Calculated properties

When Mg$_2$P$_2$Zn (P2/m, monoclinic) is calculated with r2SCAN, the crystal density is 3.19 g/cm³ and the cohesive energy per atom is 2.97 eV/atom.
When Nd$_2$O$_7$Ti$_2$ (I$\bar{4}$2d, tetragonal) is calculated with r2SCAN (remark: without LO-TO splitting), the top zone-centre optical mode is 749 cm⁻¹.